Calculated properties

Formula, Space group, Case, Method, Remark, Result, observed
cadmium iron oxide (CdFe3O4), "R-3m, rhombohedral", -, LDA+U, -, total magnetic moment per atom 0.00 μ_B/atom, -
Hf2NbMo3 intermetallic, "R-3m, rhombohedral", -1% biaxial strain in the (0001) plane, PET-MAD-S 1.6 (machine-learned potential), -, ΔE vs. the undeformed cell 3.750 meV atom⁻¹; average in-plane stress (tensile positive) -3.264 GPa, -
L10 NiPt, P4/mmm, "+2.4% biaxial strain in the (100) plane, other dimensions held", PBEsol+DMFT, -, largest long-lived d-shell local moment in the paramagnetic state 0.365 Bohr magnetons; largest instantaneous d-shell magnetic moment 1.071 Bohr magnetons; quasiparticle mass enhancement factor m*/mb 1.700, -
TiPdNiGa intermetallic, "F-43m, cubic", -, DFT-r2SCAN, -, volume per atom 13.8 A^3/atom, -
MnCo2Tl3, P4/mmm, -, MS-B86bl, -, total magnetic moment per atom 0.96 μ_B/atom, -
MgGeTe2, P4/mmm, -, PET-OMAD-S (machine-learned potential), -, "C44 23.57 GPa; isotropic Poisson ratio (VRH) 0.240; polycrystalline longitudinal sound velocity 4.082 km/s; speed of sound (shear waves, polycrystal) 2.389 km/s; elastic Debye temperature θD 267.8 K", -
Ag2ZnSiSSe3, "Cm, monoclinic", -, DFT-r2SCAN, -, electron band mass 0.16 m_0, -
RbNiO6I, "P312, trigonal", -, DFT-r2SCAN, -, lowest optical phonon frequency at Γ (imaginary shown as negative) 71.00 cm⁻¹, -
Ag15P4S16Cl3, I-43d, -3% biaxial strain in the (110) plane, r²SCANh, -, calculated min. direct gap 2.510 eV, -
strontium bismuth iodide (Sr2BiI), "R-3m, rhombohedral", P2/m order with 50% unlike pairs, DFT-PBEsol, -, ΔE relative to the R-3m configuration 0.000 meV atom⁻¹, -
AsS2, "C2/m, monoclinic", -, HSE06+D3, -, electron band mass 0.56 m_0, -
BaLaZnNbO6, "P1, triclinic", -3% uniaxial strain along [001], DFT-HSE06, -, calculated band-gap energy 4.86 eV, -
lead tin sulfide (Pb5Sn2S7), "Immm, orthorhombic", -, DFT-r2SCAN, -, volume per atom 26.1 A^3/atom, -
C5H4N2O2, "P21/m, monoclinic", -2% uniaxial strain along [010], HSE06+D3, -, longest N–X distance (X = first-shell neighbor) 1.332 Å; mean strain normal to the load axis 0.033 %, -
Au4CoSn2S7, C2, -, optB86b-vdW, not the ground state; doubtful: it includes the strain energy of another functional's geometry, formation energy from the elements -0.18 eV/atom, -
WS2 (tungsten disulfide), "P-6m2, hexagonal", at 2 GPa, r²SCAN+D3(BJ), -, calculated min. direct gap 1.956 eV, "WS2 (P63/mmc) at ambient pressure: smallest direct gap = 1.98 eV (300 K, A exciton transition energy, exciton binding not added)"
PdNi2CoIn2 intermetallic, "Cmmm, orthorhombic", -, vdW-DF-C09, doubtful: it includes the strain energy of another functional's geometry, formation energy from the elements 0.23 eV/atom, -
SnSO3, "P21/m, monoclinic", -, HSE06@PBE, -, calculated band-gap energy 3.92 eV, -
cobalt copper arsenide (CoCuAs), "P4/nmm, tetragonal", -, PBEsol+SOC, -, density of states N(E) averaged over approximately EF ± 0.2 eV 0.776 states/eV per atom; maximum atom-resolved spin moment 0.252 Bohr magnetons; largest absolute orbital contribution to an atom's magnetic moment 0.008 Bohr magnetons, -
Hf4CrCN4, "I4mm, tetragonal", -, PBEsol+DMFT, -, largest long-lived d-shell local moment in the paramagnetic state 3.023 Bohr magnetons; largest instantaneous d-shell magnetic moment 3.285 Bohr magnetons, -
barium titanium tin oxide (Ba2TiSnO6), "P4/mmm, tetragonal", +0.75% uniaxial strain along [001], DFT-r2SCAN, -, ΔE vs. the undeformed cell 0.491 meV atom⁻¹; σ_uniaxial (tensile > 0) 1.829 GPa, -
Sc4Ru2NiGa, R-3m, -, DFT-PBEsol, -, volume per atom 16.3 A^3/atom, -
SbAs5S3Se6, "Cm, monoclinic", "+3% uniaxial strain along [100], other dimensions held", HSEsol, -, calculated min. direct gap 0.976 eV, -
CsRbNa2SeS, C2, -, PET-MAD-S 1.6 (machine-learned potential), -, volume per atom 30.6 A^3/atom, -